{"formula": "the reaction NH2NH* → NH2* + NH* on Ru(10-15)", "xc": "harmonic transition-state theory on r2SCAN+rVV10//rev-vdW-DF2", "remark": "the same calculation in rev-vdW-DF2 missed its lab check on barriers", "base-10 logarithm of the forward reaction rate constant in s⁻¹ at 200 °C": 6.9, "base-10 logarithm of the forward reaction rate constant in s⁻¹ at 300 °C": 8.1, "base-10 logarithm of the forward reaction rate constant in s⁻¹ at 400 °C": 8.9, "log10 of the backward rate constant in site⁻¹ s⁻¹ at 300 °C and unit coverages": -10.9}
{"formula": "the reaction RhCl(CO)2* + O* → RhCl(CO)* + CO2* on Rh(111) precovered with 6.0 O per nm²", "case": "1.01 nm² cell", "xc": "harmonic transition-state theory on optB88-vdW//rev-vdW-DF2", "remark": "the same calculation in rev-vdW-DF2 missed its lab check on clean surfaces' barriers; the layer rearranges into a higher form than its reference, and a lower one may exist; the barrier may be too low, as DFT didn't follow the whole path; may be too fast, as any rise to the separated fragments isn't counted", "log₁₀(k1/s⁻¹), forward step, per site with θ = 1 for each adsorbed reactant, T = 200 °C": -1.3, "log₁₀(k1/s⁻¹), forward step, per site with θ = 1 for each adsorbed reactant, T = 300 °C": 1.2, "log₁₀(k1/s⁻¹), forward step, per site with θ = 1 for each adsorbed reactant, T = 400 °C": 2.9}
{"formula": "dissociation of adsorbed Si2H6 into 2 adsorbed SiH3 on Mo(110) at a Cl precoverage of 5.3 nm⁻²", "case": "1.12 nm² surface supercell", "xc": "harmonic transition-state theory on RPBE//rev-vdW-DF2", "remark": "an adsorbate has partly split; it may split as it lands; the layer rearranges into a higher form than its reference, and a lower one may exist", "base-10 logarithm of the forward reaction rate constant in s⁻¹ at 200 °C": 8.3, "base-10 logarithm of the forward reaction rate constant in s⁻¹ at 300 °C": 9.1, "base-10 logarithm of the forward reaction rate constant in s⁻¹ at 400 °C": 9.7}